binary-encounter-Bethe (BEB) theory on G0W0 levels//ωB97X-D3(BJ) gives gaseous MgBr(OH) (name: bromo(hydroxo)magnesium) (remark: not checked against measurements) a total electron-impact ionization cross section at 12 eV of 0.467 Å², a total electron-impact ionization cross section at 15 eV of 2.11 Å², a total electron-impact ionization cross section at 20 eV of 4.36 Å², a total electron-impact ionization cross section at 30 eV of 7.04 Å², a total electron-impact ionization cross section at 50 eV of 8.88 Å² and a total electron-impact ionization cross section at 70 eV of 9.06 Å².

HSE predicts that substitutional iridium (Ir_{C}) in diamond (carbon) (charge 0, spin 1/2, about C3v symmetry, nucleus: C with 3 C at 1.50 Å and 1 Ir at 1.84 Å, 1.84 Å from the atom with the most spin) has a ¹³C hyperfine A-tensor eigenvalue closest to zero of 14.0 MHz, a principal ¹³C hyperfine coupling constant of intermediate magnitude of 14.0 MHz, a ¹³C hyperfine tensor eigenvalue with the largest absolute value of 116 MHz and a core spin-polarisation contribution to the ¹³C Fermi contact term of -40.9 MHz.

HSE06 on r2SCAN+rVV10 geometries predicts that Ce-doped wurtzite Zn0.67Mg0.33O with Ce on 4.17% of cation sites and charge-compensating vacancies on 4.17% of cation sites (unstressed, disorder represented by a single Zn28Mg16Ce2O48 quasirandom cell) (remark: this method missed its lab check) has a calculated electronic band gap (counting any defect levels) of 3.3 eV.

DD-PBE0 on HSE06 geometries gives chromium at the titanium position (Cr_{Ti}) in anatase titania (I41/amd) (charge 0, spin 1, about C2v symmetry, nucleus: O with 3 Ti at 1.93 to 1.98 Å, 3.8 Å from the atom with the most spin, mean of 4 alike) an isotropic part of the ¹⁷O hyperfine tensor of 0.31 MHz, an electron–nuclear dipolar coupling constant T for ¹⁷O (A∥ = A_iso + 2T) of 0.21 MHz, a ¹⁷O quadrupolar coupling constant C_Q of -1.17 MHz and a spin-up minus spin-down electron count in the atom's Voronoi cell of -0.003 electrons.

HSE gives nitrogen at the carbon position next to a carbon vacancy (N_{C}–V_{C}) in 4H-silicon carbide (P63mc) (at the h site of C and the k site of C, spin moment 1 μB in charge state +2 and 0 μB in charge state +1) (remark: the pair isn't bound at some charges; such energies were too low in their lab check) an E_em^vert (e⁻ capture, initial q = +2) of 1.10 eV, a vertical photoionization energy for electron emission from charge state +1 of 2.60 eV, an E_em^vert (h⁺ capture, initial q = +1) of 0.55 eV and a vertical hole photoionization energy of the defect in charge state +2 of 2.04 eV.

LAK on r2SCAN geometries gives an O atom (neighbours Ga at 1.83 Å (which has 4 O), Zn at 1.96 Å (4 O), In at 2.13 Å (6 O); 2.18 Å from the defect) at an O vacancy holding one H (charge +1; as H on metal; the missing O was bonded to 1 In, 2 Ga and 1 Zn; nearest metals Ga at 2.0 Å, Zn at 2.1 Å, In at 2.3 Å, Ga at 2.4 Å and Ga at 3.4 Å) in amorphous oxide with a metal composition of In:Ga:Zn = 2:3:1 (remark: such values missed their lab check; a learned potential made the glass; includes a lasting rearrangement of the glass) a ¹⁷O quadrupole coupling C_Q (eQV_zz/h) of 4.36 MHz and an electric-field-gradient (EFG) asymmetry η of 0.83.

LAK on r2SCAN geometries predicts that an O atom (bonded to 1 In, 1 Ga and 1 Zn; 3.01 Å from the defect) at interstitial H (charge -1; as H on metal; nearest metals Ga at 1.5 Å, Ga at 2.6 Å, Ga at 2.8 Å, Ga at 3.4 Å and Zn at 3.4 Å) in amorphous In-Ga-Zn oxide (In:Ga:Zn = 1:2:1) (remark: such values missed their lab check; a learned potential made the glass; usually not the lowest form at this charge; includes a lasting rearrangement of the glass; the sign means little, as η is near 1) has a ¹⁷O quadrupole coupling C_Q (eQV_zz/h) of -3.19 MHz.

LAK on r2SCAN geometries predicts that an H atom (neighbours Zn at 1.55 Å (which has 2 O), Zn at 1.81 Å (4 O); nearest O at 2.56 and 2.56 Å) at an O vacancy holding two H (charge 0; as two H on metals; the missing O was bonded to 3 In and 1 Ga; nearest metals Ga at 1.9 Å, In at 2.3 Å, In at 2.4 Å, In at 2.8 Å and Zn at 3.3 Å) in amorphous InGaZnO4 with a low mass density of 5.53 g cm⁻³ (remark: such values missed their lab check, which had only other elements; a learned potential made the glass; includes a lasting rearrangement of the glass) has a ²H quadrupolar coupling constant (C_Q) of 0.078 MHz and an electric-field-gradient (EFG) asymmetry η of 0.27.

r2SCAN on r2SCAN+rVV10 geometries gives a free-standing (011) film of 8 cation layers cut from polar orthorhombic (Pca21) HfO2 (polar axis c, with 3 HF taken up on each face per 37 Å² cell) (remark: not checked against measurements; includes the effect of the field from its faces' net charge; the bare film is only metastable) an integral adsorption energy per HF, starting from the uncovered film (negative for exothermic uptake) of -2.057 eV.

rev-vdW-DF2 predicts that CH2C adsorbed on Rh(100) has a closest C(ads)–Rh(surf) contact of 2.09 Å, a C–C bond length in the adsorbate of 1.42 Å and a C–H bond length in the adsorbate of 1.10 Å.

RPBE-D3//r2SCAN+rVV10 gives ZrCp(NMe2)3 adsorbed on a free monolayer of WS2 (adsorbed as the whole molecule, 0.72 per square nanometre) (remark: not checked against measurements) an adsorption energy E_ads (negative = exothermic) of -0.87 eV.

r2SCAN ΔSCF gives a metal with a share of the trapped electrons at an O vacancy holding one H (charge -1; with two electrons trapped on metals) in amorphous oxide with a metal composition of In:Ga:Zn = 1:3:2 (remark: not checked against measurements; a learned potential made the glass; some sites may ionize in a larger cell; some sites aren't minima in HSE06; some sites include a lasting rearrangement of the glass; most sites are probably less stable than at charge +1) a site-to-site variation (1σ) in the Ga 2p core-level shift across the 22 sites where the atom in question is Ga of 0.30 eV.